Simulation summary

| compound | space group | method | Voigt–Reuss–Hill shear modulus [GPa] | aggregate Young's modulus Y (VRH) [GPa] | isotropic Poisson ratio (VRH) | aggregate compressional wave velocity V$_{P}$ [km s⁻¹] | shear sound speed (polycrystalline) [km s⁻¹] | Debye temperature (elastic) [K] |
|---|---|---|---|---|---|---|---|---|
| Mo2NbW5 | Cmmm | PET-MAD-S 1.6 (machine-learned potential) | 97.78 | 253.3 | 0.295 | 4.663 | 2.513 | 330.5 |